At the MACE-MPA-0 (machine-learned potential) level, AgNiSn (P4/nmm) shows a volume of 18 Å³ per atom. At the LDA level, LaO3Y (P2_1/m) shows a volume of 14 Å³ per atom.